{"formula": "FeSe (iron(II) selenide)", "case": "Se-site P in a sheet, 25% P-doped", "xc": "LDA", "remark": "doubtful", "DOS within ~0.4 eV of EF [states/eV per atom]": 0.879}
{"formula": "CoNiSi4", "sg": "Imma", "case": "neutral Co-on-Ni antisite (site 1 of 2), 24-atom cell", "xc": "r2SCAN", "DOS within ~0.4 eV of EF [states/eV per atom]": 0.215}
{"formula": "Ag3Au5", "sg": "I4/mmm", "xc": "optB88-vdW", "DOS within ~0.4 eV of EF [states/eV per atom]": 0.257}
{"formula": "Sn2GeSi", "sg": "P3m1", "case": "neutral Sn vacancy (next to 1 Ge and 3 Si), 32-atom cell", "xc": "PBE", "DOS within ~0.4 eV of EF [states/eV per atom]": 0.263}
{"formula": "α′-Ag3In", "xc": "PBE+D4", "remark": "doubtful", "DOS within ~0.4 eV of EF [states/eV per atom]": 0.340}
{"formula": "Ga7AsSb6", "sg": "R3m", "case": "Sb-site Se (site 2 of 6), 5.56% Se-doped", "xc": "PBE", "DOS within ~0.4 eV of EF [states/eV per atom]": 0.092}
{"formula": "Au3Mg2", "sg": "P-3m1", "xc": "PBE+D3(BJ)", "DOS within ~0.4 eV of EF [states/eV per atom]": 0.323}
{"formula": "LuPtIn", "sg": "P-62m", "xc": "r2SCAN", "DOS within ~0.4 eV of EF [states/eV per atom]": 0.535}
{"formula": "TaNbAl6", "sg": "C2/m", "case": "In substituting for Al (next to 8 Al, 2 Nb and 2 Ta), 1 in 36", "xc": "PBEsol", "DOS within ~0.4 eV of EF [states/eV per atom]": 0.176}
{"formula": "ReSi", "sg": "P213", "case": "Cd substituting for Re, 1 in 16", "xc": "PBEsol", "DOS within ~0.4 eV of EF [states/eV per atom]": 0.584}
{"formula": "ordered PdSi0.5Ge0.5", "sg": "Pmc21", "case": "Si-site Ga, 1 in every 8 substituted", "xc": "PBE", "DOS within ~0.4 eV of EF [states/eV per atom]": 0.261}
{"formula": "D023 zirconium trialuminide", "sg": "I4/mmm", "case": "Zr-site Y, 25% Y-doped", "xc": "PBE", "DOS within ~0.4 eV of EF [states/eV per atom]": 0.290}
{"formula": "Zr2Fe", "sg": "I4/mcm", "xc": "r2SCAN", "DOS within ~0.4 eV of EF [states/eV per atom]": 0.969}
{"formula": "Hf3AsPS3", "sg": "P-6", "xc": "PBE", "DOS within ~0.4 eV of EF [states/eV per atom]": 0.182}
{"formula": "PtCu3Sn4", "sg": "P2/m", "xc": "r²SCAN+SOC", "DOS within ~0.4 eV of EF [states/eV per atom]": 0.347}
{"formula": "La5Bi3", "sg": "P63/mcm", "case": "Bi-site Sn, 16.7% Sn-doped", "xc": "PW91", "DOS within ~0.4 eV of EF [states/eV per atom]": 1.041}
{"formula": "Remeika phase La3Co4Sn13", "xc": "LDA", "remark": "doubtful", "DOS within ~0.4 eV of EF [states/eV per atom]": 0.411}
{"formula": "Si4C3Ge", "sg": "Amm2", "xc": "PBEsol", "DOS within ~0.4 eV of EF [states/eV per atom]": 0.119}
{"formula": "TaPbS2", "sg": "P63/mmc", "case": "Pb-site Bi, 1 in every 8 substituted", "xc": "PBEsol", "DOS within ~0.4 eV of EF [states/eV per atom]": 0.294}
{"formula": "NbWSe4", "sg": "P-3m1", "case": "Nb-site Bi, 25% Bi-doped", "xc": "LDA", "DOS within ~0.4 eV of EF [states/eV per atom]": 0.397}
{"formula": "LaPt2Si", "sg": "R-3m", "case": "neutral vacancy on the La sublattice, 32-atom simulation cell", "xc": "PBEsol", "DOS within ~0.4 eV of EF [states/eV per atom]": 0.493}
{"formula": "MgCu2O3", "sg": "Pmmn", "case": "Fe substituting for Cu, 12.5% Fe", "xc": "PBEsol", "DOS within ~0.4 eV of EF [states/eV per atom]": 0.405, "near-EF spin polarization [%]": -21.67, "total spin magnetic moment of the cell [μ_B]": 3.193, "maximum local spin moment [μ_B]": 2.703}
{"formula": "Li2RhPtGa4", "sg": "R-3m", "case": "biaxially strained by +2% in the (0001) plane ({111} in cubic notation)", "xc": "PBEsol", "DOS within ~0.4 eV of EF [states/eV per atom]": 0.333}
{"formula": "Ge7C", "sg": "P3m1", "case": "neutral C-on-Ge antisite (site 3 of 7), 32-atom simulation cell", "xc": "r2SCAN", "DOS within ~0.4 eV of EF [states/eV per atom]": 0.115}